Calculated properties

HSE predicts that tetragonal Mn2NiAl3 (P4/mmm) (remark: doubtful) has an energy of formation of -0.33 eV/atom. HSE predicts that hexagonal Nb3Te4 (P63/m) has an energy of formation of -0.63 eV/atom. mBEEF predicts that ZrNbRu (I4mm) has an energy of formation of -0.37 eV/atom. r2SCAN+rVV10 predicts that Ir2Ag5 (C2/m) has an energy of formation of 0.35 eV/atom.